Simulation summary

[ωB97X-D3(BJ)] TS of the protolysis MoO2(CH3O)Br(g) + CH3OH(g) → MoO2(CH3O)2(g) + HBr(g), reaction path with spin multiplicity 1: distance between the Mo and Br atoms of the bond being broken = 3.14 Å, breaking-bond Mo-Br MBO = 0.31, distance between the H and O atoms of the bond being broken = 1.31 Å, breaking-bond H-O MBO = 0.29, r(Mo–O) for the bond being formed = 1.97 Å, forming-bond Mo-O Mayer BO = 0.61